Computed values

At the PBEsol+D3(BJ) level, rock-salt zinc(II) oxide (uniaxial [111] strain of -1%) shows a strain-induced change in total energy of 0.693 meV atom⁻¹ and a uniaxial stress (+ tensile, − compressive) of -2.208 GPa.

At the Stillinger-Weber (force field) level, trigonal Hg<sub>2</sub>Cd<sub>4</sub>S<sub>3</sub>Se<sub>3</sub> (space group #156) ((0001) plane strained biaxially by -0.8%) shows a strain-induced change in total energy of 1.266 meV atom⁻¹ and a direction-averaged in-plane stress σ<sub>ip</sub> (positive for tension) of -0.972 GPa.

At the PET-OMat-S (machine-learned potential) level, orthorhombic GaIn<sub>5</sub>As<sub>3</sub>Sb<sub>3</sub> (space group #25) (+3.6% [100] uniaxial strain, lateral dimensions fixed) shows a strain-induced change in total energy of 9.410 meV atom⁻¹ and a uniaxial stress (+ tensile, − compressive) of 2.550 GPa.

According to PET-OMat-S (machine-learned potential), hexagonal ZrCo<sub>6</sub>P<sub>4</sub> (space group #187) ((10-10) plane strained biaxially by +2.4%) has a strain-induced change in total energy of 14.72 meV atom⁻¹ and a direction-averaged in-plane stress σ<sub>ip</sub> (positive for tension) of 8.256 GPa.

According to MACE-MPA-0+D3(BJ) (machine-learned potential), SO2 (space group Aea2) (+2% uniaxial strain along [010]) has a strain-induced change in total energy of 0.286 meV atom⁻¹ and a uniaxial stress (+ tensile, − compressive) of 0.251 GPa.

According to r2SCAN meta-GGA, a 2D slab of TiSn<sub>3</sub>Se<sub>8</sub> (in-plane uniaxial ε = +1.5%, ⊥ shortest lattice translation) has a strain-induced change in total energy of 1.787 meV atom⁻¹ and a 2D uniaxial stress σ (positive in tension) of 0.867 N/m.

According to PET-MAD-S 1.6 (machine-learned potential), orthorhombic Ru<sub>2</sub>TaVO<sub>8</sub> (space group #44) (biaxially strained by +2.4% in the (010) plane, cell otherwise fixed) has a strain-induced change in total energy of 21.84 meV atom⁻¹ and a direction-averaged in-plane stress σ<sub>ip</sub> (positive for tension) of 12.81 GPa.

At the PET-OMat-S (machine-learned potential) level, CaNb2S6 (space group C2/m) (-3% uniaxial strain along [100]) shows a strain-induced change in total energy of 3.355 meV atom⁻¹ and a uniaxial stress (+ tensile, − compressive) of -1.280 GPa.

At the GFN1-xTB (tight binding) level, GaAl5SbAs5 (space group Pmm2) (+4.5% shear strain between [100] and [010]) shows a strain-induced change in total energy of 2.554 meV atom⁻¹ and a tangential stress of 0.801 GPa.

At the r2SCAN meta-GGA level, orthorhombic Zn<sub>2</sub>OCl<sub>2</sub> (space group #70) (+1.5% [001] uniaxial strain, lateral dimensions fixed) shows a strain-induced change in total energy of 1.666 meV atom⁻¹ and a uniaxial stress (+ tensile, − compressive) of 2.159 GPa.

According to DFT (PBEsol), stannite Cu2CdGeSe4 (space group I-42m) (+1.2% uniaxial strain along [110]) has a strain-induced change in total energy of 0.612 meV atom⁻¹ and a uniaxial stress (+ tensile, − compressive) of 0.832 GPa.

At the r²SCAN+D3(BJ) level, triclinic C<sub>4</sub>N<sub>5</sub>Se<sub>3</sub> (space group #2) (biaxially strained by +2% in the (001) plane, cell otherwise fixed) shows a strain-induced change in total energy of 1.754 meV atom⁻¹ and a direction-averaged in-plane stress σ<sub>ip</sub> (positive for tension) of 0.850 GPa.

According to DFT (PBEsol), tetragonal ordered Sc<sub>0.2</sub>Al<sub>0.4</sub>Ga<sub>0.4</sub>N (space group #119) (biaxially strained by +1% in the (001) plane, cell otherwise fixed) has a strain-induced change in total energy of 2.689 meV atom⁻¹ and a direction-averaged in-plane stress σ<sub>ip</sub> (positive for tension) of 3.847 GPa.

According to DFT (PBEsol), monoclinic Ag<sub>10</sub>AlCd (space group #12) ((010) plane strained biaxially by -2.25%) (remark: doubtful) has a strain-induced change in total energy of 8.924 meV atom⁻¹.

According to r2SCAN meta-GGA, tetragonal CoNiP (space group #129) (biaxially strained by +3% in the (100) plane, cell otherwise fixed) (remark: doubtful) has a strain-induced change in total energy of 29.59 meV atom⁻¹.

At the Vashishta (force field) level, hexagonal silicon dioxide (SiO<sub>2</sub>) (space group #182) (-3% [1-100] uniaxial strain, lateral dimensions fixed) shows a strain-induced change in total energy of 0.586 meV atom⁻¹ and a uniaxial stress (+ tensile, − compressive) of -1.774 GPa.

According to WC, rhombohedral CdGa<sub>4</sub>Sb<sub>4</sub>S (space group #160) (uniaxial [11-20] strain of +0.8%) has a strain-induced change in total energy of 0.385 meV atom⁻¹ and a uniaxial stress (+ tensile, − compressive) of 0.560 GPa.

At the SevenNet-l3i5 (machine-learned potential) level, KNaSrCaI6 (space group R3) (-1% uniaxial strain along [11-20]) shows a strain-induced change in total energy of 0.144 meV atom⁻¹ and a uniaxial stress (+ tensile, − compressive) of -0.103 GPa.

At the DFT (PBEsol) level, monoclinic Ge<sub>2</sub>Te<sub>5</sub> (space group #12) (applied [100]–[010] shear of +1.8%) shows a strain-induced change in total energy of 0.600 meV atom⁻¹ and a tangential stress of 0.354 GPa.

At the rev-vdW-DF2 level, monoclinic arsenic(III) selenide (As<sub>2</sub>Se<sub>3</sub>) (space group #12) (uniaxial [010] strain of +1%) shows a strain-induced change in total energy of 0.596 meV atom⁻¹ and a uniaxial stress (+ tensile, − compressive) of 0.823 GPa.

According to MACE-MPA-0 (machine-learned potential), fcc neptunium dihydride ((001) plane strained biaxially by +1.6%) (remark: not the ground state) has a strain-induced change in total energy of 0.877 meV atom⁻¹ and a direction-averaged in-plane stress σ<sub>ip</sub> (positive for tension) of 0.772 GPa.

According to MACE-MPA-0 (machine-learned potential), RbVBr3 (space group P63/mmc) (+1.5% uniaxial strain along [1-100], other dimensions held) has a strain-induced change in total energy of 0.596 meV atom⁻¹ and a uniaxial stress (+ tensile, − compressive) of 0.375 GPa.

According to r²SCAN+D3(BJ), tellurite (tellurium(IV) oxide) (biaxially strained by -4.5% in the (001) plane, cell otherwise fixed) has a strain-induced change in total energy of 24.96 meV atom⁻¹ and a direction-averaged in-plane stress σ<sub>ip</sub> (positive for tension) of -6.143 GPa.

According to PET-OMat-S (machine-learned potential), monoclinic Ga<sub>4</sub>N<sub>2</sub>PAs (space group #8) (applied [010]–[100] shear of +2.25%) has a strain-induced change in total energy of 1.310 meV atom⁻¹ and a tangential stress of 1.080 GPa.

According to MACE-MPA-0 (machine-learned potential), cubic KYbBr<sub>3</sub> (space group #221) (biaxially strained by +1.5% in the (111) plane, cell otherwise fixed) has a strain-induced change in total energy of 2.378 meV atom⁻¹ and a direction-averaged in-plane stress σ<sub>ip</sub> (positive for tension) of 0.666 GPa.

At the PET-OMat-S (machine-learned potential) level, a 2D slab of SnGeS<sub>3</sub> (in-plane strain: +2%, biaxial) shows a strain-induced change in total energy of 2.670 meV atom⁻¹ and an average in-plane stress (tensile positive) of 0.555 N/m.

According to r2SCAN meta-GGA, cubic TaRu<sub>2</sub>In (space group #225) (applied [110]–[001] shear of +4.5%) has a strain-induced change in total energy of 13.05 meV atom⁻¹ and a tangential stress of 5.824 GPa.

At the MACE-MPA-0 (machine-learned potential) level, MnAu2Sn (space group Fm-3m) (+0.75% uniaxial strain along [111]) shows a strain-induced change in total energy of 0.139 meV atom⁻¹ and a uniaxial stress (+ tensile, − compressive) of 0.305 GPa.

At the SevenNet-l3i5 (machine-learned potential) level, hexagonal ordered BaZnGe<sub>0.5</sub>Sn<sub>0.5</sub> (space group #187) (uniaxial [0001] strain of -1.5%) shows a strain-induced change in total energy of 0.569 meV atom⁻¹ and a uniaxial stress (+ tensile, − compressive) of -0.395 GPa.

According to PET-MAD-S 1.6 (machine-learned potential), W3MoO12 (space group Pmmm) (+1.6% biaxial strain in the (010) plane) has a strain-induced change in total energy of 8.258 meV atom⁻¹ and a direction-averaged in-plane stress σ<sub>ip</sub> (positive for tension) of 5.997 GPa.

According to MACE-MPA-0 (machine-learned potential), CoAgCu3 (space group R3m) (-3% biaxial strain in the (0001) plane) has a strain-induced change in total energy of 22.69 meV atom⁻¹ and a direction-averaged in-plane stress σ<sub>ip</sub> (positive for tension) of -9.965 GPa.

At the r²SCAN+D3(BJ)-ATM level, monoclinic Sr<sub>2</sub>GaP<sub>2</sub>O<sub>8</sub>F<sub>2</sub> (space group #14) ((001) plane strained biaxially by +0.75%) shows a strain-induced change in total energy of 0.700 meV atom⁻¹ and a direction-averaged in-plane stress σ<sub>ip</sub> (positive for tension) of 1.165 GPa.